MgIn<sub>2</sub>S<sub>4</sub> in I-42m; DFT-r2SCAN (remark: doubtful); directionally averaged hole effective mass (harmonic mean): 0.618 m0
Pb<sub>3</sub>Zn<sub>3</sub>Se<sub>5</sub>Te in P3m1; r2SCAN+rVV10; directionally averaged hole effective mass (harmonic mean): 0.369 m0
MgBi<sub>2</sub>F<sub>8</sub> in C2/m; rVV10; directionally averaged hole effective mass (harmonic mean): 1.973 m0; G<sub>VRH</sub>: 25.92 GPa; VRH Young's modulus: 69.85 GPa; ω<sub>max</sub>(Γ) of the simulation cell: 527.7 cm-1; Poisson's ratio (Voigt–Reuss–Hill average): 0.347
Ba2MgS3 in Immm; DFT-HSE06 (remark: doubtful); directionally averaged hole effective mass (harmonic mean): 0.663 m0
NbRuBi in F-43m; AK13; directionally averaged hole effective mass (harmonic mean): 0.692 m0
NaLi2AgSr2S4 in Cm; BEEF-vdW; directionally averaged hole effective mass (harmonic mean): 0.758 m0; formation energy referenced to the Cm phases of NaLi<sub>3</sub>Sr<sub>2</sub>S<sub>4</sub> and NaAg<sub>3</sub>Sr<sub>2</sub>S<sub>4</sub>: 8.237 meV/atom
Na<sub>2</sub>PbSe<sub>2</sub> in P-3m1; DFT-PBEsol; directionally averaged hole effective mass (harmonic mean): 0.778 m0; G<sub>VRH</sub>: 17.08 GPa; VRH Young's modulus: 44.21 GPa; elastic modulus C<sub>11</sub>: 58.51 GPa; elastic modulus C<sub>12</sub>: 26.05 GPa
ordered ZnS<sub>0.2</sub>Se<sub>0.6</sub>Te<sub>0.2</sub> in R3m; DFT-PBEsol; directionally averaged hole effective mass (harmonic mean): 0.248 m0; G<sub>VRH</sub>: 28.44 GPa; VRH Young's modulus: 74.17 GPa; elastic modulus C<sub>11</sub>: 107.6 GPa; elastic modulus C<sub>12</sub>: 43.11 GPa
Ti<sub>2</sub>HgCl<sub>4</sub> in C2/m; LDA (VWN) (remark: doubtful: the gap is so narrow that the bands may be inverted); directionally averaged hole effective mass (harmonic mean): 1.236 m0
ordered Ba<sub>0.5</sub>Sr<sub>0.5</sub>CaGe in Pmn2<sub>1</sub>; DFT-r2SCAN; directionally averaged hole effective mass (harmonic mean): 0.659 m0
CaCdSe<sub>2</sub> in R-3m; GLLB-SC (remark: doubtful); directionally averaged hole effective mass (harmonic mean): 0.527 m0
ordered SbTeI<sub>0.75</sub>Cl<sub>0.25</sub> in Cm; r2SCAN+D3(BJ); directionally averaged hole effective mass (harmonic mean): 0.624 m0